First-principles data

Calculations on TiF2 adsorbed on the Si-terminated C54-TiSi2(111) surface precovered with 8.8 Si atoms/nm² (surface cell area 1.36 nm²) with r²SCAN+rVV10//rev-vdW-DF2 (remark: the same calculation in rev-vdW-DF2 missed its lab check on clean surfaces) yield a formation energy (against Ti(s), HF(g) and H2(g)) of -4.06 eV and a change in adsorption energy from the clean surface (positive if weaker) of -0.30 eV. Calculations on wurtzite AlN containing 16.7 at.% indium relative to total cations ((0001) thin film under -2% biaxial strain, one quasirandom Al40In8N48 supercell) with DFT-LDA (remark: not checked against measurements) yield a lattice constant a of 3.090 Å and a lattice constant c of 5.134 Å. Calculations on the reaction Al-O + HF → Al-F + H-O of one molecule with one Al-O bond in amorphous HfAl2O5 network (single site chosen for a low-energy product: bond length 1.88 Å, Al under attack bound to 6 O, departing O bound to 3 Al with angles of 89° and 120° to that bond) with PBE0-D3(BJ) on r²SCAN+rVV10 geometries (remark: the same calculation in r2SCAN+rVV10 missed its lab check on reaction energies; a learned potential made the glass; other bonds change too; the search is unsure in glasses with a metal; the molecule falls apart with no barrier; includes a lasting rearrangement of the glass) yield a reaction energy (from the free gas and the empty glass, negative if favourable) of -1.50 eV. Calculations on the etch step *MoOF + *F → MoOF2(g) (the Mo is an adatom, and takes F from the terrace) on Mo(110) with 3.6 F per nm² on its terrace (1.12 nm² cell) with r²SCAN+rVV10 (remark: not checked against measurements; a higher saddle may lie on the way; a lower path may exist; the open-shell product is less sure) yield an overall barrier (largest rise from any state to a later one, desorption included) of 5.16 eV.